According to r2SCAN+rVV10, cubic SrS(100) on cubic CsF(100) has an interfacial work of separation of 0.606 J/m², a shortest interfacial contact distance of 2.62 angstrom and an interface dipole barrier of 2.74 eV.
At the r2SCAN+rVV10 level, tetragonal BaS3(001) on tetragonal HgCdTe2(100) [zincblende (110)] shows an interfacial work of separation of 0.368 J/m², a shortest interfacial contact distance of 2.66 angstrom and an interface dipole barrier of -0.0861 eV.
According to r2SCAN+rVV10, orthorhombic NbB(111) on hexagonal MnAs(10-10) has an interfacial work of separation of 2.54 J/m², a shortest interfacial contact distance of 2.08 angstrom and a contact potential difference Φ(NbB) − Φ(MnAs) of -0.606 eV.
According to r2SCAN+rVV10, hexagonal Pr(0001) on monoclinic NbSb2(10-1) has an interfacial work of separation of 2.42 J/m², a shortest interfacial contact distance of 3.07 angstrom and a contact potential difference Φ(Pr) − Φ(NbSb2) of -1.48 eV.
According to r2SCAN+rVV10, Fm-3m PbTe(110) on I-42d CuGaSe2(110) has an interfacial work of separation of 0.447 J/m², a shortest interfacial contact distance of 2.68 angstrom and an interface dipole barrier of -0.897 eV.
According to r2SCAN+rVV10, rhombohedral Ca2PI(10-11) on tetragonal CuInS2(110) has an interfacial work of separation of 0.640 J/m², a shortest interfacial contact distance of 2.56 angstrom and an interface dipole barrier of -1.20 eV.
At the r2SCAN+rVV10 level, orthorhombic YGe3(010) on orthorhombic Te2SO7(010) (remark: this method failed a lab check: work of separation) shows an interfacial work of separation of 1.89 J/m².
According to r2SCAN+rVV10, I4/m Hf5Te4(100) on F-43m CdS(110) (remark: this method failed a lab check: work of separation) has an interfacial work of separation of 0.523 J/m².
According to r2SCAN+rVV10, tetragonal ZrSiS(001) on fcc Cu(110), fit 3 has an interfacial work of separation of 1.56 J/m², a shortest interfacial contact distance of 2.18 angstrom and a contact potential difference Φ(ZrSiS) − Φ(Cu) of 0.295 eV.
According to r2SCAN+rVV10, tetragonal MgF2(100) on pyrochlore La2Zr2O7(110) has an interfacial work of separation of 0.619 J/m², a shortest interfacial contact distance of 1.91 angstrom and an interface dipole barrier of 0.886 eV.
At the r2SCAN+rVV10 level, hexagonal Hf(10-10) on orthorhombic SrCaSn(101), fit 2 (remark: this method failed a lab check: work of separation) shows an interfacial work of separation of 1.94 J/m².
At the r2SCAN+rVV10 level, wurtzite-stannite Cu2ZnSiS4(010) on trigonal CaMg2N2(0001) shows an interfacial work of separation of 1.05 J/m², a shortest interfacial contact distance of 2.04 angstrom and an interface dipole barrier of 1.54 eV.
At the r2SCAN+rVV10 level, tetragonal TiAl(101) on hexagonal V2AlC(0001) shows an interfacial work of separation of 5.16 J/m², a shortest interfacial contact distance of 2.72 angstrom and a contact potential difference Φ(TiAl) − Φ(V2AlC) of -0.492 eV.
At the r2SCAN+rVV10 level, tetragonal Hf3Te2(001) on orthorhombic Ru2Si(010) shows an interfacial work of separation of 1.04 J/m², a shortest interfacial contact distance of 2.65 angstrom and a contact potential difference Φ(Hf3Te2) − Φ(Ru2Si) of -0.859 eV.
At the r2SCAN+rVV10 level, orthorhombic Ti6Ge5(010) on cubic Nb3Sn(100) shows an interfacial work of separation of 3.50 J/m², a shortest interfacial contact distance of 2.28 angstrom and a contact potential difference Φ(Ti6Ge5) − Φ(Nb3Sn) of 0.298 eV.
At the r2SCAN+rVV10 level, cubic Mg2Ge(110) on cubic RuSi(110) shows an interfacial work of separation of 2.54 J/m², a shortest interfacial contact distance of 2.51 angstrom and an interface dipole barrier of -1.55 eV.